Q: What does r2SCAN give for P₄SbY₅ in R3̄m, no. 166?
A: The ωp (E ∥ a) is 2.6 eV and the ωp (E ∥ c) is 1.2 eV.

Q: What does r2SCAN give for RhTi₂ in I4/mmm, no. 139?
A: The ωp (E ∥ a) is 4.3 eV and the ωp (E ∥ c) is 3.2 eV.

Task: estimate the PBEsol+SOC result for CaGe₃Ir in I4mm, no. 107.
Answer: ωp (E ∥ a) 3.6 eV and ωp (E ∥ c) 4.7 eV

Q: What does r2SCAN give for HfInRh₄Zn₂ in P4/mmm, no. 123?
A: The plasma frequency is 3.7 eV, the rms Fermi velocity is 0.65 ×10⁶ m/s, the ω_log is 15 meV, the Allen–Dynes root-mean-square phonon frequency ω2 is 18 meV, the λ⟨ω²⟩ is 26 meV² and the λ-weighted median phonon energy is 17 meV.

Task: estimate the PBEsol result for Au₈Mn in I4/mmm, no. 139.
Answer: Drude plasma frequency for carriers of each spin separately 3.7 eV, per-spin electronic density of states D(EF) 0.21 per eV per atom, electron-phonon coupling strength for carriers of either spin 0.31 and spin-resolved λtr (either spin channel) 0.31

Q: What does PBEsol give for BFe₆Ga₂ in P6̄2m, no. 189?
A: The ωp for majority-spin electrons is 3.5 eV, the majority-spin electronic density of states N_↑(EF) is 0.25 per eV per atom, the e–ph coupling parameter λ_maj of majority-spin electrons is 0.24, the majority-spin transport electron-phonon coupling constant is 0.25, the ωp for minority-spin electrons is 1.8 eV and the minority-spin electronic density of states N_↓(EF) is 0.66 per eV per atom.

Q: What does PBEsol+SOC give for MgZn2-type Re₂Zr?
A: The ωp (E ∥ a) is 3.2 eV and the ωp (E ∥ c) is 3.4 eV.

Task: estimate the r2SCAN result for BaPd2Si2 in Cmcm.
Answer: plasma frequency 3.4 eV, rms Fermi velocity 0.63 ×10⁶ m/s, spin-summed density of states at the Fermi energy 0.26 per eV per atom, electron-phonon interaction constant λel-ph 0.28, electron-phonon coupling parameter for transport 0.31 and phonon energy at which the cumulative transport electron-phonon coupling reaches half its total 15 meV

Task: estimate the r2SCAN result for MoNbNi₆ in Pmm2, no. 25.
Answer: ωp (E ∥ a) 2.6 eV, plasma energy ħω_p in the b direction 4.3 eV and ωp (E ∥ c) 2.1 eV

Q: What does r2SCAN give for Ni₃Sn₄ in R3̄m, no. 166?
A: The plasma frequency is 6.2 eV, the rms Fermi velocity is 0.87 ×10⁶ m/s, the ω_log is 14 meV, the Allen–Dynes root-mean-square phonon frequency ω2 is 16 meV, the λ⟨ω²⟩ is 63 meV² and the λ-weighted median phonon energy is 14 meV.

Task: estimate the r2SCAN result for As₂NiZr₂ in P6₃/mmc, no. 194.
Answer: plasma frequency 2.3 eV, rms Fermi velocity 0.48 ×10⁶ m/s, ω_log 15 meV, Allen–Dynes root-mean-square phonon frequency ω2 18 meV, λ⟨ω²⟩ 57 meV² and λ-weighted median phonon energy 16 meV

Task: estimate the r2SCAN result for DyAl3 in P63/mmc.
Answer: ωp (E ∥ a) 4.3 eV and ωp (E ∥ c) 4.9 eV